crystal, symmetry, case, method, result
BaLaCuO4, I4mm, -, PBEsol+DMFT, maximum long-time d-shell magnetic moment in the paramagnetic phase 0.180 μB; largest instantaneous d-shell moment m_inst 0.930 μB
Ti4TaAl5, P2/m, "neutral Ti antisite on the Al site (Ti_Al) (site 1 of 3), supercell of 30 atoms", r²SCAN+SOC, density of states N(E) averaged over approximately EF ± 0.4 eV 0.776 states/eV per atom